tin monoxide (SnO) [Pmn2$_{1}$], 2D slab, 1L; PBE+D3(BJ); average nearest-neighbor distance 2.149 Å; separation of the outermost nuclei along the surface normal 2.682 Å; lattice constant a 3.381 Å; unit-cell parameter b 3.881 Å